## m-zirconia, pair made of the F interstitial and a substitutional Nb impurity at the Zr site (F_{i}–Nb_{Zr}), charge -1, spin 1/2, about C1 symmetry, nucleus: Zr with 7 O at 2.05 to 2.30 Å, 3.38 Å from the atom with the most spin
HSE06 results
remark: hardly checked against measurements for such a metal; the isotropic part is numerically unsure by about 3 MHz; the isotropic part lacks core polarization
principal ⁹¹Zr hyperfine value (smallest in size): -4.41 MHz
principal ⁹¹Zr hyperfine value (middle in size): -5.24 MHz
principal ⁹¹Zr hyperfine value (largest in size): -6.00 MHz

## Ti-doped 4H-SiC (P6₃mc, 1.56% of C sites substituted, 7.6×10²⁰ cm⁻³), periodic array of neutral dopants, site beside 4 Si (quasi-cubic), at the undoped r2SCAN lattice, site symmetry m, no spin-orbit coupling
LAK on r2SCAN geometries results
remark: not checked against measurements
theoretical band gap of the undoped host: 3.008 eV

## 4H-silicon carbide, pair made of a missing Si atom and a substitutional vanadium impurity at the Si site, 4H polytype, charge -1, spin 1, on the hexagonal site of Si and the quasi-cubic site of Si, about Cs symmetry, nucleus: V with 4 C at 1.77 to 2.01 Å, part of the defect, 3.1 Å from the atom with the most spin
HSE06 results
remark: transition-metal guests' couplings missed their lab check; the orbital term is left out, and may be large
isotropic ⁵¹V hyperfine coupling a: 0.65 MHz
axial ⁵¹V hyperfine coupling b (A∥ = a + 2b): 4.28 MHz

## zircon-type hafnium silicate, pair made of a substitutional N impurity at the O site and a substitutional N impurity at the O site (NO–NO), in its lowest form at each charge
HSE06 results
remark: not checked against measurements
change in formation energy at a hydrostatic volume change of -1.5% (charge 0): 32 meV
change in formation energy at a hydrostatic volume change of +1.5% (charge 0): -42 meV
change in formation energy at -2% biaxial strain in the (001) plane (charge 0): -89 meV
change in formation energy at +2% biaxial strain in the (001) plane (charge 0): 36 meV
change in formation energy at -1% strain under uniaxial stress along [100] in the most favourable orientation (charge 0): -46 meV
change in formation energy at +1% strain under uniaxial stress along [100] in the most favourable orientation (charge 0): -12 meV

## gallium arsenide, pair made of a substitutional N impurity at the As site and a Ga antisite on the As site (NAs–GaAs), in its lowest form at each charge
r2SCAN results
relaxation volume (charge -1, Fermi level at the valence band top): -25.4 Å³
relaxation volume (charge -1, Fermi level at the conduction band bottom): -43.1 Å³
slope of the formation energy with tensile biaxial strain in the (001) plane (charge -1, Fermi level at the valence band top, minimum over orientations): 89 meV/%
slope of the formation energy with tensile biaxial strain in the (001) plane (charge -1, Fermi level at the valence band top, maximum over orientations): 153 meV/%
slope of the formation energy with tensile strain under uniaxial stress along [110] (charge -1, Fermi level at the valence band top, minimum over orientations): 38 meV/%
slope of the formation energy with tensile strain under uniaxial stress along [110] (charge -1, Fermi level at the valence band top, maximum over orientations): 77 meV/%

## h-BN (P63/mmc), Be on B's site next to Be on B's site, at the measured lattice, charge +1, spin 3/2, about C1 symmetry, nucleus: B with 3 N at 1.42 to 1.45 Å, 3.12 Å from the atom with the most spin
r2SCAN on HSE06 geometries results
remark: in a test radical the isotropic part was over 25% off the all-electron value
isotropic ¹¹B hyperfine coupling a: -8.79 MHz
axial ¹¹B hyperfine coupling b (A∥ = a + 2b): -1.22 MHz

## Mo(PhMe) adsorbed on Mo(110) precovered with 9.1 O per nm², 1.75 nm² cell
optB88-vdW//rev-vdW-DF2 results
remark: the same calculation in rev-vdW-DF2 missed its lab check on clean surfaces; an adsorbate's ring lies on the surface, and has nearly left its metal; the clean surface was searched harder than the layer; the clean surface's cell may differ in width; it binds differently on the clean surface
change in adsorption energy from the clean surface (positive if weaker): 0.41 eV

## Al3Ni2 (P-3m1, trigonal), vanadium diffusion by exchange with a vacancy, on Al's site, paired with a vacancy of Al
r2SCAN results
Bader charge of V (in the lowest state): 1.05 e
magnetic moment of V (in the lowest state): 0.99 μB
relaxation volume (in the lowest state): -2.3 Å³
shortest V-Ni distance (in the lowest state): 2.37 Å
shortest V-Al distance (in the lowest state): 2.83 Å

## CoSi2 atomic layer deposition (thermal, dose order CoCp(CO)2, SiH4, starting surface Co/Si-terminated CoSi2(110)), doses: 10 Pa for 2 s then 100 Pa for 10 s, with 5 s purges
a mean-field microkinetic model on optB88-vdW//rev-vdW-DF2 (worse than guessing on published processes) results
remark: this model missed its lab check; the precursor already loosens a ligand as it lands; the model has no sink for the precursor's carbon, so any that stays limits growth; no growth of CoSi2, with solid C favoured; that may be false, as this functional puts deposition too far uphill
net Co growth per cycle (200 °C): 0.00 atoms/nm²
net Si growth per cycle (200 °C): 0.00 atoms/nm²
net Co growth per cycle (300 °C): 0.00 atoms/nm²
net Si growth per cycle (300 °C): 0.00 atoms/nm²
net Co growth per cycle (400 °C): 0.00 atoms/nm²
net Si growth per cycle (400 °C): 0.00 atoms/nm²

## transition state of the gas-phase oxidative addition MoCp2 + GeH4 → MoH(GeH3)Cp2, singlet path
ωB97X-D3(BJ) results
remark: spin-contaminated
magnitude of the imaginary frequency: 226 cm-1
total Hirshfeld charge on the first reactant's atoms: 0.01 e
magnitude of the net spin population on the first reactant's atoms: 0.08

## Si2H6 adsorbate on the Si termination of TaSi2(10-12) with an existing CH3 adlayer (7.9 CH3 nm⁻²), 1.53 nm² cell
rev-vdW-DF2 results
remark: this method missed its lab check on clean surfaces; the surface itself rearranges; an adsorbed state may be short-lived; it may split as it lands; the layer has a lower arrangement that the search missed
adsorption energy (negative if bound): -0.29 eV

## aqueous [TiF4(OH)(H2O)]²⁻, octahedral, doublet
ωB97M-V/SMD//B3LYP-D4 with no outer waters results
HOMO energy: -6.520 eV
LUMO energy (may be a diffuse state): 0.813 eV
continuum solvation energy: -948.7 kJ/mol
dipole moment (about the center of mass): 8.50 D

## zinc-blende ZnS, C interstitial (C_{i}), in the growth that favours it most, with chemical potentials relative to the elements of 0 eV for C
r2SCAN with HSE06 band edges results
remark: a lower state may be missing; the defect may not keep this charge in a larger cell; an unsure finite-size correction; not checked against measurements
formation energy with Fermi level at valence band top (charge +4): 3.16 eV

## HfO2 (polar orthorhombic, No. 29) doped with La and P on 3.12% and 3.12% of the cation sites respectively, stress-free, one quasi-random Hf30LaPO64 cell
r2SCAN results
mean static permittivity (at fixed strain): 22.9
static permittivity along the long axis a (at fixed strain): 19.6
static permittivity along b (at fixed strain): 24.8
static permittivity along the polar axis c (at fixed strain): 24.5

## amorphous multicomponent oxide with In, Ga and Zn cations in a mole ratio of 10:1:1, Ga atom (neighbours O at 1.84, 1.85, 1.90 and 1.91 Å; nearest metal In at 2.96 Å), defect-free, quenched sample 7
LAK ΔSCF on r2SCAN geometries results
remark: not checked against measurements; a learned potential made the glass
core-level Ga 2p binding-energy shift (relative to its element's mean in the defect-free film): 0.15 eV

## zinc-blende GaP (F-43m), Zr on Ga's site, charge -1, spin 1, about Td symmetry, nucleus: Ga with 4 P at 2.36 Å, 6.69 Å from the atom with the most spin, mean of 12 alike
r2SCAN on HSE06 geometries results
net spin on the atom (in its Voronoi cell): 0.001 electrons

## niobium trialuminide (I4/mmm, tetragonal), interstitial P (P_{i}) diffusion, in the fastest direction, within the (001) plane, under 1 bar of P2, as if the solution stayed dilute and no compound formed
r2SCAN + harmonic transition-state theory results
remark: not checked against measurements
log10 of the permeability in atoms/(m s) (100 °C): -35.3
log10 of the permeability in atoms/(m s) (400 °C): -11.7
log10 of the permeability in atoms/(m s) (800 °C): -0.6

## SiH2(NEt2)2 adsorbed on fluorinated bixbyite In2O3(111), with 3.4 bridging F per nm², coverage 0.56 per nm², intact
r2SCAN+rVV10 results
remark: not checked against measurements; at best metastable, as a reacted form is lower in r2SCAN+rVV10; a bond of the surface opens
adsorption energy (negative if bound): -1.96 eV

## amorphous HfO2 with 6.7 OH per nm², recoil ejection of Hf from the surface, kick along the outward normal to the Hf atom, which has 7 Hf-O bonds to the surface and lies 4.27 Å below the highest atom, 1.19 nm² cell at 0 K, one trajectory after a recoil of 27.55 eV
r2SCAN molecular dynamics results
remark: a learned potential made the glass
gain in potential energy (at 10.3 fs): 1.86 eV
gain in potential energy (at 19.3 fs): 3.69 eV
gain in potential energy (at 29.8 fs): 5.16 eV
gain in potential energy (at 40.3 fs): 6.57 eV
gain in potential energy (at 52.3 fs): 8.61 eV
gain in potential energy (at 65.8 fs): 11.06 eV

## one N2 molecule on suspended graphene containing a single-ring six-atom hole, chemisorbed
rev-vdW-DF2 on r2SCAN+rVV10 geometries results
remark: one such state, which may not be the lowest
size of the largest atomic moment that opposes the main one (in its PAW sphere): 0.52 μB
size of the largest atomic moment (in its PAW sphere): 0.52 μB

## (101) surface of α-cristobalite SiO2 with 4.9 Q³ silanols per nm², reaction O-B(OMe)2* + H2O → O-B(OH)(OMe)* + MeOH (co-reactant's ligand exchange; following O-H* + B(OMe)3 → O-B(OMe)2* + MeOH; the grafted B is bonded to one O of the surface), 1.63 nm² cell
rev-vdW-DF2//r2SCAN+rVV10 results
remark: not checked against measurements
adsorption energy before reaction (negative if bound): -0.70 eV
reaction energy (from the separated reactants to the separated products): 0.36 eV
reaction energy (from the separated reactants to the separated products, at the best site found): 0.07 eV
reaction energy (from the separated reactants to the adsorbed products, before desorption): -0.40 eV
desorption energy of the gaseous product: 0.76 eV

## substitutionally doped TiO2 (α-PbO2 prototype, 16 formula units) with P occupying 1 of the Ti sites and N occupying 1 of the O sites, lowest arrangement found, stress-free, space group P1
HSE06 on r2SCAN+rVV10 geometries results
remark: not checked against measurements; the α-PbO2-type cell's phonons weren't tested
theoretical band gap: 3.59 eV

## cubic BAs (F-43m), P on B's site
HSE06 results
remark: unreliable, as a larger cell changes the relaxation energy greatly
relaxation energy (hole capture at charge +1): 0.21 eV

## SiClF2* → SiClF* + F* on the Mo/Si-terminated (110) surface of tetragonal MoSi2
harmonic transition-state theory on RPBE//rev-vdW-DF2 results
log10 of the backward rate constant in s⁻¹ (300 °C, per site at unit coverages): 11.9

## amorphous multicomponent oxide with In, Ga and Zn cations in a mole ratio of 1:1:4, O atom (neighbours Ga at 1.84 Å (which has 4 O), Zn at 2.00 Å (4 O), Zn at 2.05 Å (4 O), In at 2.37 Å (4 O); 2.57 Å from the defect) at an O vacancy with one H 3.0 Å away (charge -1; as H on metal; the missing O was bonded to 1 In and 2 Zn; the metals nearest to the vacant site are In at 1.5 Å, Zn at 1.7 Å, Zn at 2.6 Å, Ga at 3.1 Å and Zn at 3.1 Å)
r2SCAN results
remark: not checked against measurements; a learned potential made the glass; metals trap two of the electrons, and in HSE06 such forms are almost never as stable as charge +1; without the cell's charged background, about 0.2 eV higher per unit of positive charge; with the core hole its sign may differ
initial-state O 1s binding-energy shift (relative to its element's mean in the defect-free film): 0.24 eV
initial-state O 1s binding-energy shift (relative to the same atom without the defect): -0.50 eV

## polar orthorhombic (Pca21) Hf0.5Zr0.5O2 with Y on 6.25% of the cation sites and Cl on 3.12% of the anion sites, stress-free, one quasi-random Hf15Zr15Y2O62Cl2 cell, single domain, axis 1 the long one and 3 along the polarization as counted from fluorite
r2SCAN+rVV10 results
remark: not checked against measurements
elastic constant C11: 368 GPa
elastic constant C22: 364 GPa
elastic constant C33: 356 GPa
elastic constant C23: 119 GPa
elastic constant C13: 103 GPa
elastic constant C12: 142 GPa

## surface reaction BF(ads) → B(ads) + F(ads) on Ir(100)
r2SCAN+rVV10//rev-vdW-DF2 results
remark: not checked against measurements
reaction energy (each species adsorbed separately): 1.08 eV

## amorphous multicomponent oxide with In, Ga and Zn cations in a mole ratio of 2:1:2, Ga atom (bonded to 5 O; to 4 O without the defect; 3.36 Å from the defect) at interstitial H (charge -1; as H on metal; nearest metals Ga at 1.7 Å, In at 1.8 Å, Zn at 3.0 Å, In at 3.0 Å and Zn at 3.1 Å)
LAK on r2SCAN geometries results
remark: such values missed their lab check; a learned potential made the glass; usually not the lowest form at this charge; includes a lasting rearrangement of the glass
quadrupole coupling C_Q of ⁷¹Ga: 13.2 MHz

## AlN with dual cation substitution by Zn (8.33%) and Hf (8.33%) in the layered-hexagonal (h-BN-type) phase, layers held planar, clamped to the wurtzite phase's (0001) plane at +3% biaxial strain, one quasi-random Al40Zn4Hf4N48 cell
r2SCAN+rVV10 results
mean Bader charge of Al: 2.52 e
mean Bader charge of Zn: 1.14 e
mean Bader charge of Hf: 2.34 e
mean Bader charge of N: -2.39 e

## Al4AsSb3 (P-43m, cubic), substitutional Sn impurity at the As site (SnAs), an ordered alloy
DD-RSH-CAM results
remark: spin-orbit coupling matters here, and is left out; this method missed its lab check
transition level above valence band (0/-1): 0.34 eV
transition level below conduction band (0/-1): 1.13 eV

## gaseous Co(CO)2(NO)(NMe3), name: dicarbonyl(nitrosyl)(trimethylamine)cobalt
binary-encounter-Bethe (BEB) theory on G0W0 levels//ωB97X-D3(BJ) results
remark: not checked against measurements; spin-contaminated
electron-impact ionization rate coefficient (Maxwellian electrons, kT = 2 eV): 8.6e-16 m³/s
electron-impact ionization rate coefficient (Maxwellian electrons, kT = 3 eV): 5.2e-15 m³/s
electron-impact ionization rate coefficient (Maxwellian electrons, kT = 5 eV): 3e-14 m³/s
electron-impact ionization rate coefficient (Maxwellian electrons, kT = 10 eV): 1.5e-13 m³/s

## tantalum nitride (Fm-3m, cubic), free-standing [100] NW (diameter 0.74 nm), 18 atoms per repeat, as Ta9N9
PBEsol + non-self-consistent spin-orbit coupling on rescaled r2SCAN geometries results
density of states at the Fermi level: 0.232 states/(eV atom)